Calculated properties

formula, symmetry, case, theory, atomic volume [Å3/atom]
Ga₂InN₃, "Imm2, No. 44", -1% biaxial strain in the (100) plane, PET-MAD-S 1.6 (machine-learned potential), 12